crystal & space group & case & functional & result \\
\hline
RhIrIn$_2$ & Fm$\bar{3}$m, No. 225 & (331) surface plane & DFT-r2SCAN & surface energy per unit area 1.3 J/m2 \\
CaPd$_4$Si$_3$ & P2$_1$/m, No. 11 & - & DFT-r2SCAN & spin polarization P of the electric current (P < 0 for minority spin) 0.00 %; smallest principal value of the plasma frequency tensor 2.78 eV; largest principal value of the plasma frequency tensor 4.74 eV; resistivity × mean free path (ρλ) 19.2 10⁻¹⁶ Ω m²; (ρλ)_min (best transport axis) 11.9 10⁻¹⁶ Ω m²; ρλ figure of merit along the least favorable axis 30.8 10⁻¹⁶ Ω m² \\
Mg$_6$Se$_5$S & C2/m, No. 12 & - & perturbation theory (r²SCAN) & clamped-ion permittivity ε$_∞$ used for AMSET transport calculations 5.6 \\
HfAsH & P$\bar{6}$m2, No. 187 & - & r²SCAN+rVV10 & net magnetic moment μ 0.0 Bohr magnetons per atom \\
Nb$_3$Mo$_3$Al$_2$ & R32, No. 155 & - & DFT-r2SCAN & smallest principal value of the phonon-limited resistivity tensor at room temperature 117.78 μΩ cm \\
Hf2Ga3 & Fdd2 & - & G0W0 from r²SCAN & inelastic lifetime τ of 2 eV electrons in the G0W0 approximation 10.7 fs; λ$_{IMFP}$ of electrons at an energy of 2 eV (G0W0) 3.7 nm; λ$_{IMFP}$ of electrons at an energy of 5 eV (G0W0) 0.52 nm; G0W0 hole lifetime at 2 eV 6.5 fs; hole IMFP at 2 eV (G0W0) 2.0 nm \\
Ag$_2$HgGeTe$_3$S & Cm, No. 8 & - & DFT-HSE06 & smallest vertical energy difference, up to 5 eV, between the electron band and the next band near the conduction band edge in HSE06 1.22 eV \\
Bi$_4$SnTe$_7$ & P$\bar{3}$m1, No. 164 & temperature: 600, bands: hse06, doping: 20 & Boltzmann transport at a constant relaxation time (r²SCAN's bands fitted to HSE06's, with spin-orbit coupling) & thermopower at 600 K for hole doping of 10²⁰ cm⁻³ within the constant scattering time approximation 135 μV/K; hole conductivity effective mass m*$_c$ (p = 10²⁰ cm⁻³, T = 600 K) 0.20 m0; p-type N$_v$*K* at 600 K and a carrier density of 10²⁰ cm⁻³ 5.4; maximum p-type power factor at 600 K (τ = 10 fs) 26.2 μW/(cm K²); peak thermoelectric power factor (PF) for holes along the most favourable axis at 600 K with a constant relaxation time of 10 fs 29.0 μW/(cm K²); p-type power factor anisotropy at 600 K (best-axis peak over worst-axis value at the same doping) 1.4 \\
MgIn$_2$S$_4$ & P4$_1$22, No. 91 & - & r²SCAN+rVV10 & net magnetic moment μ 0.0 Bohr magnetons per atom \\
Nb$_2$PtTe$_6$ & C2/m, No. 12 & - & r²SCAN+rVV10 & V/N 27 A^3/atom \\
Sc$_2$TeO$_6$ & P321, No. 150 & - & DFT-r2SCAN & net magnetic moment μ 0.0 Bohr magnetons per atom \\
Lu$_3$Ir$_7$B$_2$ & R$\bar{3}$m, No. 166 & - & DFT-r2SCAN & net magnetic moment μ 0.0 Bohr magnetons per atom \\